Formula & System & Method & Remark & E$_{seg}$ relative to a substitutional site in bulk RhAl (negative if bound) [eV] \\
\hline
substitutional Zn on the Rh site at the Σ3 (111)[1$\bar{1}$0] symmetric tilt grain boundary of CsCl-type RhAl & on the most open Rh site of the GB, 1 solute/0.61 nm² & r2SCAN & not checked against measurements & -0.71 \\